{"compound": "clean α-Al2O3(0001) surface", "system": "O atom (bonded to H and C, and to Al of the surface) of intact adsorbed iPrOH, surface coverage 0.73 nm⁻²", "method": "HSE06 ΔSCF on r2SCAN+rVV10 geometries", "remark": "not checked against measurements", "core-level O 1s binding-energy shift (relative to O bonded to H and C in gaseous iPrOH) [eV]": 1.29}
{"compound": "amorphous HfO2 with 6.7 OH per nm²", "system": "trimethylindium adsorbed, 1.19 nm² cell, gas at 10 Pa", "method": "transition-state theory on ωB97M-V//r2SCAN+rVV10", "remark": "not checked against measurements; one patch of a glass that a learned potential made", "log₁₀ of the equilibrium fractional surface coverage of the undissociated molecule at 250 °C, reactions excluded": -2.9}
{"compound": "am-In2O3", "system": "In atom (neighbours O at 2.04, 2.09 and 2.19 Å; nearest metal In at 3.19 Å; 2.46 Å from the defect) with the most spin in its sphere at an O vacancy holding one H (charge 0; as H on metal; the missing O was bonded to 3 In; nearest metals In at 2.1 Å, In at 2.5 Å, In at 2.5 Å, In at 3.3 Å and In at 3.6 Å)", "method": "LAK on r2SCAN geometries", "remark": "a learned potential made the glass; it may ionize in a larger cell; this form is never the stable one in HSE06", "s-channel spin population in the atom's projector augmented-wave sphere [electrons]": 0.175, "spin-up minus spin-down p occupancy of the atom's PAW sphere [electrons]": 0.111, "d spin density integrated over the atom's PAW sphere [electrons]": -0.009}
{"compound": "the first transition state in the aqueous oxidation of the Si-Si bond of SiH2(OH)-SiH2BH3⁻ (a cluster model of boron-doped silicon) by H2O2", "system": "3 further explicit waters, etchant at 1 mol/L, multistep oxidation; at this point: Si-O forms and 3 H transfers", "method": "B3LYP-D4/C-PCM", "Si–Si_LG distance (LG: leaving group) [Å]": 2.363, "magnitude of the imaginary frequency ν‡ [cm-1]": 567, "Si-O distance (forming bond) [Å]": 1.946, "attack angle relative to the bond to the leaving group [deg]": 94}
{"compound": "the gas-phase dissociative ionization e⁻ + SnCl2(OH2) → SnCl2⁺ + H2O + 2 e⁻", "method": "CCSD(T)//ωB97X-D3(BJ)", "remark": "not checked against measurements", "thermodynamic threshold energy at 0 K [eV]": 10.62}
{"compound": "Pca2₁ Hf0.5Zr0.5O2 with Al on 12.5% and W on 6.25% of the cation sites", "system": "unstressed, one Hf13Zr13Al4W2O64 special quasi-random structure, single-domain, long axis labelled 1, positive 3 along the polarization relative to the fluorite parent phase", "method": "PBEsol", "remark": "not checked against measurements", "piezoelectric stress constant e33 [C/m²]": -2.08, "piezoelectric stress constant e31 [C/m²]": -3.08, "piezoelectric stress constant e32 [C/m²]": -2.21, "piezoelectric stress constant e15 [C/m²]": -0.62, "piezoelectric stress constant e24 [C/m²]": 0.73}
{"compound": "gaseous Mo(CO)4(NH3)⁻", "system": "doublet, anion of: amminetetracarbonylmolybdenum", "method": "ωB97X-D3(BJ)", "max. bond angle C-Mo-N [deg]": 174}
{"compound": "W", "space_group": "Im-3m", "system": "randomly placed Al atoms on W sites, 12.0 per 100 lattice sites", "method": "r2SCAN on PBEsol geometries", "approximate relative contribution of tungsten to the PDOS at E_F [%]": 100, "approximate relative contribution of aluminum to the PDOS at E_F [%]": 0.0}
{"compound": "non-crystalline In–Ga–Zn oxide with [In]:[Ga]:[Zn] = 4:1:1", "system": "O atom (bonded to 2 In, 1 Ga and 1 Zn at 1.89 to 2.28 Å), undefected host, quenched structure no. 4", "method": "r²SCAN", "remark": "such values missed their lab check; a learned potential made the glass", "nuclear quadrupole coupling constant C_Q of ¹⁷O [MHz]": 3.43, "quadrupolar asymmetry parameter η_Q": 0.10}
{"compound": "amorphous In-Ga-Zn oxide (In:Ga:Zn = 5:1:3)", "system": "In atom (neighbours O at 2.14, 2.14, 2.15 and 2.16 Å; nearest metal In at 3.15 Å; 1.99 Å from the defect) with the most spin in its sphere at an O vacancy (charge +1; the missing O was bonded to 4 In; nearest metals In at 2.0 Å, In at 2.3 Å, In at 2.4 Å, In at 2.6 Å and In at 3.7 Å)", "method": "r²SCAN", "remark": "a learned potential made the glass; it may ionize in a larger cell; this form is never the stable one in HSE06", "s-channel spin population in the atom's projector augmented-wave sphere [electrons]": 0.110, "spin-up minus spin-down p occupancy of the atom's PAW sphere [electrons]": 0.090, "d spin density integrated over the atom's PAW sphere [electrons]": 0.003}
{"compound": "monoclinic ZrO2", "system": "Ir_Zr, q = -1", "method": "r²SCAN", "remark": "such values missed their lab check", "initial-state O 1s core-level binding energy shift relative to the pristine crystal for an atom 2.9 Å from the defect center [eV]": -0.82, "initial-state O 1s core-level binding energy shift relative to the pristine crystal for an atom 3.4 Å from the defect center [eV]": -0.13, "initial-state O 1s core-level binding energy shift relative to the pristine crystal for an atom 3.7 Å from the defect center [eV]": -0.13, "initial-state O 1s core-level binding energy shift relative to the pristine crystal for an atom 5.4 Å from the defect center [eV]": -0.25, "initial-state O 1s core-level binding energy shift relative to the pristine crystal for an atom 5.5 Å from the defect center [eV]": -0.24}
{"compound": "θ-CuAl2", "space_group": "I4/mcm", "system": "Co on Al's site", "method": "RPBE", "remark": "not checked against measurements", "relaxation volume [Å3]": -7.6, "on-site magnetic moment of the solute [μB]": 1.0, "defect-induced change in total magnetic moment [μB]": 1.0, "formation energy sensitivity to equibiaxial tensile strain in the (001) plane, ∂E_form/∂ε [meV/%]": 8, "strain coefficient of the formation energy for uniaxial stress along [100], tension positive [meV/%]": 3}
{"compound": "non-crystalline In–Ga–Zn oxide with [In]:[Ga]:[Zn] = 1:1:2", "system": "O atom (bonded to 1 In and 3 Zn; 3.68 Å from the defect) at interstitial H (charge -1; as a hydroxyl; nearest metals In at 2.5 Å, In at 2.6 Å, Zn at 2.6 Å, Zn at 2.8 Å and In at 2.9 Å)", "method": "r²SCAN", "remark": "not checked against measurements; a learned potential made the glass; metals trap two of the electrons, and in HSE06 such forms are almost never as stable as charge +1; without the cell's charged background, about 0.2 eV higher per unit of positive charge; with the core hole its sign may differ", "initial-state ΔBE(O 1s) vs. the O mean in the defect-free film [eV]": -0.14, "initial-state ΔBE(O 1s) vs. the same atom without the defect [eV]": 0.04}
{"compound": "a free-standing (001) film of 6 cation layers cut from monoclinic (P21/c) Hf0.5Zr0.5O2", "system": "Hf and Zr in alternate planes, with 2 HF taken up on each face per 27 Å² cell", "method": "one-shot HSE06 on r2SCAN+rVV10 orbitals and geometries", "remark": "not checked against measurements; sensitive to the arrangement of H; the k-mesh can miss a band edge", "χ (from bulk CBM, face with higher E_vac) [eV]": 3.22, "electron affinity from the bulk CBM at the surface with the lower vacuum level [eV]": 1.97}
{"compound": "the gas-phase reaction [BCl2(SMe)]2 → 2 BCl2(SMe)", "method": "PBE0-D3(BJ)", "remark": "not checked against measurements", "dissociation enthalpy at 298 K [kJ/mol]": 50.6, "entropy change of the reaction at 298 K and 1 bar [J/(mol K)]": 208}
{"compound": "beta-Si3N4", "space_group": "P63/m", "system": "interstitial silver diffusion, path: the lowest for long-range travel along one line, charge +1", "method": "PBEsol", "remark": "not checked against measurements", "migration energy ΔE_m [eV]": 0.09, "activation volume for migration (positive when the barrier increases with pressure) [Å3]": 0.1, "∂E_m/∂ε_biax in the (001) plane, tensile strain positive [meV/%]": -8, "slope of the hopping barrier versus tensile strain for uniaxial loading along [100] [meV/%]": -2}